DFT results

Compound, Space group, System, Theory, Remark, Result
TiSn₂S₄Te₂, Cm, -, rVV10, doubtful: the cell and its end members may not have kept one structure, alloy formation enthalpy from the C2/m parent compounds Ti₃S₄Te₂ and Sn₃S₄Te₂ 19.84 meV atom⁻¹
LuMn4Al8, C2/m, "Pb substituting for Al (14-fold site), 1 in 16", r²SCAN+rVV10, -, energy of substitution 1.9 eV
Au₇In₃, P3̄c1, "Hg_Au (next to 7 Au and 3 In), substitution level 1/42", PET-MAD-S 1.6 (machine-learned potential), -, energy of substitution 0.3 eV
Nb2Cu, I4/mcm, "(101) surface, 13.3 Å film", r2SCAN, -, vacuum work function 4.1 eV
paramontroseite vanadium(IV) oxide, -, "Ca_V, substitution level 1/8", r2SCAN, -, density of states within about 0.4 eV of the Fermi energy 0.255 states/eV per atom; spin polarisation in the vicinity of the Fermi level 90.29 %; total spin magnetic moment of the cell 5 μB; largest single-site spin moment (m_max) 1.173 μB
Pd₃Se₂, R3, -, HSE03, -, density of states within about 0.4 eV of the Fermi energy 0.317 states/eV per atom
HfCoSi, P4/nmm, "neutral V_Hf, 24-atom simulation cell, with respect to the elemental phases", HSE06, doubtful: it includes the strain energy of another functional's geometry, formation energy E_f 4.3 eV
La₂Zr₂O₅Te₂, I4/mmm, -, SevenNet-0 (machine-learned potential), -, E_f -2.8 eV per atom
MgScRhPd, F4̄3m, "(110) slab, 4.5 Å thick", BLYP, -, vacuum work function 3.2 eV
antipolar orthorhombic hafnium(IV) oxide, -, "(010) slab, 5.0 Å thick", HSE06, -, average distance from each atom to its closest neighbor 1.990 angstrom; height difference between the highest and lowest nuclei in the film 4.160 angstrom; shortest nearest-neighbor distance 1.938 angstrom
CuAgAu₂In₂Al₂Te₈, C2, -, PET-OMAD-S (machine-learned potential), -, compression modulus 49 GPa
ScCuSnSe₂Te, Cmcm, "Tl_Sn, substitution level 1/6", PBEsol, -, density of states within about 0.4 eV of the Fermi energy 0.178 states/eV per atom
La₂Cu₂P₃, P1̄, "C_P (8-fold site), substitution level 1/12", r²SCAN+SOC, -, density of states within about 0.4 eV of the Fermi energy 0.294 states/eV per atom
RhCu₅Al₆, Cmmm, "(010) slab, 6.3 Å thick", HSE06, -, theoretical band-gap energy 0.0 eV
Hf2TiTaN, P4/mmm, -, WC, -, density of states within about 0.4 eV of the Fermi energy 0.743 states/eV per atom
MgHgS2, Pna21, "(100) surface, 3.5 Å film", PBEsol, -, ionisation energy 5.8 eV
FrZnAs, P6₃/mmc, "Hg_Zn, substitution level 1/8", r2SCAN, -, unit-cell parameter a 4.304 angstrom; unit-cell edge length c 12.10 angstrom; average distance from the impurity site to the 3 nearest atoms 2.606 angstrom; atomic volume change ΔΩ/Ω0 1.806 %
Y₂ZnAl, Fm3̄m, "(110) slab, 10.0 Å thick", PBEsol, -, vacuum work function 3.6 eV
Ba3Ru2BiO9, P-3m1, "B substituting for O (next to 1 Ru), 1 in 18", SevenNet-0 (machine-learned potential), -, energy of substitution 5.4 eV
Zr2FeAl3, R-3m, "neutral Fe vacancy, 24-atom cell, from the pure elements", MACE-MPA-0 (machine-learned potential), -, formation energy E_f 1.5 eV
ZrCo6Si6, P6/mmm, "(10-11) surface, 7.3 Å film", r2SCAN, doubtful: it includes the strain energy of another functional's geometry, specific surface energy 2.2 J/m²
MgLaSn, P6₃/mmc, "As_Sn, substitution level 1/12", PET-OMAD-S (machine-learned potential), doubtful: it relaxed to a cell whose proportions differ from the given one's by over 8%, energy of substitution -0.6 eV
Mg₂Zr₂Zn, I4/mmm, -, PBEsol, -, E_f -0.1 eV per atom
BaZrPd2Sb2, P-3m1, "(11-20) surface, 4.6 Å film", WC, -, ionisation energy 3.9 eV
La3PdGe3, Imm2, "(010) surface, 10.8 Å film", r2SCAN, -, average distance from each atom to its closest neighbor 2.791 angstrom; height difference between the highest and lowest nuclei in the film 8.844 angstrom; shortest nearest-neighbor distance 2.419 angstrom
V₄In₂CN, P3̄m1, -, r2SCAN, -, compression modulus 165 GPa
Pt₄Pd₇Ni, P3̄m1, "Co_Pd (site 3 of 4), 3.57% Co doping", PBEsol, -, spin polarisation in the vicinity of the Fermi level -13.01 %
pyrite-type cadmium peroxide, -, "neutral V_O, in the cadmium-rich limit, using a cell of 24 atoms", r2SCAN, -, formation energy E_f -0.5 eV
Hf₂ZrTiIr₈Zn₄, Imm2, -, r2SCAN, -, density of states within about 0.4 eV of the Fermi energy 0.331 states/eV per atom; alloy formation enthalpy from the I4̄m2 parent compounds HfTiIr₄Zn₂ and HfZrIr₄Zn₂ 3.463 meV atom⁻¹
RuCo₄Al₅, P4/mmm, "(110) slab, 8.1 Å thick", r²SCAN+rVV10, -, vacuum work function 4.9 eV
Pt₃In, I4/mmm, -, MS-B86bl, doubtful: it includes the strain energy of another functional's geometry, E_f -0.3 eV per atom
CaSb, P6̄2m, "Cd_Sb (site 2 of 2), substitution level 1/18", HSE06, -, theoretical E_LUMO − E_HOMO 0.000 eV